Calculated properties

## a free-standing (111) film of 6 cation layers cut from monoclinic (P21/c) Hf0.5Zr0.5O2, Hf and Zr in alternate planes, bare, doped with 2 Y for Hf and 1 O vacancy per 49 Å² cell, dopants in the middle layers
PBEsol on r2SCAN+rVV10 geometries results
remark: not checked against measurements
dissolution energy of bixbyite Y₂O₃ with displaced host cations forming monoclinic HfO₂: 0.649 eV per Y
absolute change on doping in the vacuum-level difference between the two faces: 0.23 eV